Computed values

With r2SCAN, we obtain for the (11-20) facet of Ti2InN MAX phase (film 4.6 angstroms in thickness) a density of states within about 0.2 eV of the Fermi level of 0.427 states/eV per atom. Calculations on the (001) surface of Ce2Br5 (P21/m) (13.4 Å film) with MS1 yield a net magnetic moment of 0.4 μB/atom. Calculations on the (0 0 1) facet of LiCaSb (#62) (film 8.2 angstroms in thickness) with HSE12 yield a calculated smallest direct gap of 1.523 eV. With r2SCAN, we obtain for a Mo_{V} (q = 0) center (next to 4 Mo, 4 Pd and 6 V) in V3Mo2Pd (#123) (24-atom supercell, referenced to the pure elements) a formation energy of 0.6 eV. Calculations on the (10-10) facet of Mg3Y3Cu2Ga (#189) (film 19.3 angstroms in thickness) with r²SCAN+D3(BJ)-ATM yield a surface energy of 1.4 J/m2. Calculations on a H_{i} (q = 0) center in TaTe2H (#160) (cell size N_atoms = 28) with r²SCAN+D3(BJ) yield a largest shift of a host atom of 0.165 Å. With r²SCAN+rVV10, we obtain for the (0 1 0) facet of Li2PtO3 (lithium platinate) (#12) (film 4.5 angstroms in thickness) a surface energy of 3.2 J/m2. Calculations on Zr4Pd3PtGe4 (Pm) with r2SCAN yield a density of 9.448 g/cm³, a mean distance to the nearest neighbour of 2.622 Å, a lattice constant a of 6.704 Å, a lattice constant b of 3.970 Å, a lattice constant c of 7.724 Å and a β of the conventional cell of 90.21 °. Calculations on a Ba_{Sr} center in SrPd2Al (#166) (1 out of 8) with r2SCAN yield a lattice constant a of 4.352 Å, a lattice constant c of 16.34 Å, a mean distance from the doped site to its 14 nearest neighbours of 3.512 Å and a change in volume per atom of 0.972 %. With r2SCAN, we obtain for SrMg6Al2 (#123) a density of states within about 0.4 eV of the Fermi level of 0.372 states/eV per atom, a shear modulus (Hill average) of 23.87 GPa, a Young's modulus (Hill average) of 59.96 GPa, an elastic constant C11 of 70.92 GPa, an elastic constant C12 of 17.87 GPa and an elastic constant C13 of 34.94 GPa. With r²SCAN+rVV10, we obtain for a P_{B} center in CrB-type nickel monoboride (1 out of 12) a density of states within about 0.4 eV of the Fermi level of 0.347 states/eV per atom. Calculations on ZrTi5Fe4Cu2 (I4/mmm) with LDA yield a density of states within about 0.4 eV of the Fermi level of 0.840 states/eV per atom and an energy of mixing from Zr3Fe2Cu and Ti3Fe2Cu in the P4/mmm structure of 35.85 meV/atom. With HSE06, we obtain for the (0 1 0) facet of fergusonite lutetium orthoniobate (film 10.8 angstroms in thickness) a calculated band gap of 5.1 eV. With HSE06, we obtain for Ag2GaAl6 (C2/m) a calculated band gap of 0.0 eV. With HSE06, we obtain for CrPd8 (I4/mmm) (remark: not the ground state) a density of states within about 0.2 eV of the Fermi level of 0.653 states/eV per atom, a spin polarisation near the Fermi level of 65.13 % and a largest spin moment on one atom of 3.569 μB. With HISS+SOC, we obtain for MoRu2Ni (#44) a density of states within about 0.2 eV of the Fermi level of 0.836 states/eV per atom and a mean Fermi velocity of 4.211 10⁵ m/s. Calculations on the (1 1 0) facet of Y2Ni3 (#64) (film 6.6 angstroms in thickness) with LDA yield a density of states within about 0.2 eV of the Fermi level of 0.771 states/eV per atom. With r²SCAN+rVV10, we obtain for a Va_{Cd} (q = 0) center in a sheet of CdI2 (cadmium(II) iodide) (I-rich environment, 36 atoms per supercell) a formation energy of 1.2 eV. Calculations on B substituting for Si (site 2 of 2) in SnSiGe2 (P-4m2) (1 in 6) with r2SCAN yield a substitution energy of 1.2 eV. Calculations on a Ni_{Pd} center in RhPdAgIn (#216) (1 out of 8) with PBEsol yield a substitution energy of 0.8 eV. With HSE06, we obtain for a Va_{As} (q = 0) center in PtPd8As2 (#2) (cell size N_atoms = 33) a density of states within about 0.4 eV of the Fermi level of 0.493 states/eV per atom. Calculations on a Bi_{Sn} center in ZrRhSn (#190) (1 out of 12) with r2SCAN yield a density of states within about 0.4 eV of the Fermi level of 0.357 states/eV per atom. With HSE06+D3(BJ), we obtain for an In_{Ni} center in O1-nickel(IV) oxide (#164) (1 out of 9) a calculated widest gap near the Fermi level of 1.179 eV, a calculated gap between filled and empty levels of 0.000 eV, a net spin moment of the cell of 1 μB and a largest spin moment on one atom of 0.202 μB. With LDA, we obtain for LaNiCu2 (#160) (remark: doubtful: it includes the strain energy of another functional's geometry) a formation energy of -0.1 eV/atom.